Simulation summary

Within r2SCAN+rVV10, I41md TaAs(001) on P212121 As2O5(100) is found to have an interface dipole potential of -0.98 eV.

a PbI2/SbI3 heterobilayer was studied in r2SCAN+rVV10, where its interface dipole energy equals -0.014 eV.

Within r2SCAN+rVV10, rhombohedral GeTe(11-20) with a β-Ta2N(11-2-1) overlayer is found to have an interface dipole potential of -0.13 eV.

Within r2SCAN+rVV10, tetragonal AgLaOS(001) with an antiferroelectric PbZrO3(001) overlayer is found to have an interface dipole potential of -0.17 eV.

tetragonal BaS3(001) with a cubic Sc4C3(100) overlayer was studied in r2SCAN+rVV10, where its interface dipole potential equals -1.27 eV.

Fm-3m LaTe(100) on I-42d SiO2(110) was studied in r2SCAN+rVV10, where its interface dipole potential equals -1.28 eV.

Within r2SCAN+rVV10, orthorhombic CsS(010) with a cubic LaNi2(111) overlayer is found to have an interface dipole potential of 0.70 eV.

Within r2SCAN+rVV10, orthorhombic GeS(100) with a hexagonal CaAgAs(10-10) overlayer is found to have an interface dipole potential of -0.31 eV.

Within r2SCAN+rVV10, a GeI2/BiITe heterobilayer is found to have an interface dipole energy of -0.053 eV.

Within r2SCAN+rVV10, tetragonal CuAlS2(110) with a tetragonal Si3Ge(112) [diamond structure (110)] overlayer is found to have an interface dipole energy of 0.20 eV.

Within r2SCAN+rVV10, orthorhombic MgB4(100) with a tetragonal Mo2N(100) overlayer is found to have an interface dipole potential of 0.83 eV.

tetragonal ZnSiAs2(110) with a cubic SiGe(110) overlayer was studied in r2SCAN+rVV10, where its interface dipole energy equals 0.19 eV.

Cmcm Pd3S(001) on Ima2 Ca2Ga2O5(010) was studied in r2SCAN+rVV10, where its interface dipole potential equals 0.25 eV.

Within r2SCAN+rVV10, orthorhombic InS(100) with a hexagonal NiAs(10-11) overlayer is found to have an interface dipole potential of -0.66 eV.

tetragonal ZnGeAs2(101) with a cubic GeTe(110) overlayer was studied in r2SCAN+rVV10, where its interface dipole potential equals -0.18 eV.

WSe2 on BiTeI was studied in r2SCAN+rVV10 (remark: unreliable, as it has next to no gap), where its interface dipole energy equals -0.012 eV.

Within r2SCAN+rVV10, trigonal GeO2(10-11) with a cubic MgAu(100) overlayer is found to have an interface dipole potential of -0.84 eV.

Within r2SCAN+rVV10, inverse perovskite K3AuO(100) with a tetragonal Nb3Si(100) overlayer is found to have an interface dipole potential of 1.74 eV.

I4/mmm WSi2(101) on Cm B4C(010) was studied in r2SCAN+rVV10, where its interface dipole potential equals 0.14 eV.

Within r2SCAN+rVV10, cubic AlP(110) with a cubic SiGe(110) overlayer is found to have an interface dipole energy of 0.34 eV.

Within r2SCAN+rVV10, a SnS2/PbI2 heterobilayer is found to have an interface dipole energy of 0.061 eV.

Within r2SCAN+rVV10, cubic BaZrO3(100) with a TaN(11-20) (P-62m) overlayer is found to have an interface dipole potential of 1.25 eV.

Within r2SCAN+rVV10, Pm-3m ZrRu(100) on Ia-3 In2O3(100) is found to have an interface dipole potential of -0.67 eV.

cubic Ag2MoO4(111) with a hexagonal InGaO3(0001) overlayer was studied in r2SCAN+rVV10, where its interface dipole potential equals 1.46 eV.